Calculated properties

α-cristobalite SiO2(101) slab with 4.9 single Si–OH groups per square nanometer of surface, reaction Ge-O-H* + LaCp3 → Ge-O-La(C5H5)2* + CpH (next cycle's ligand exchange; following O-H* + GeCl4 → O-GeCl3* + HCl and then O-GeCl3* + H2O → O-GeCl2(OH)* + HCl and then O-GeCl2(OH)* + H2O → O-GeCl(OH)2* + HCl and then O-GeCl(OH)2* + H2O → O-Ge(OH)3* + HCl; the grafted Ge is bonded to one O of the surface), 1.63 nm² supercell
functional: HSE06-D3(BJ)//r2SCAN+rVV10
lowest unoccupied orbital energy of the slab on the vacuum scale after the step, once any gaseous product has left: -1.50 eV